compound & symmetry & system & functional & mean atomic volume [Å^3/atom] \\
\hline
Ga$_4$TeS$_3$ & #156 & -0.75% (0001) biaxial strain & PET-MAD-S 1.6+D3(BJ) (machine-learned potential) & 23 \\
AlInSe$_3$ & #12 & P = 3 GPa & r²SCAN+D3(BJ) & 24 \\
AlGa$_3$AsP$_3$ & #25 & - & HISS+SOC & 21 \\
In$_4$P$_2$AsSb & #156 & - & mBEEF & 29 \\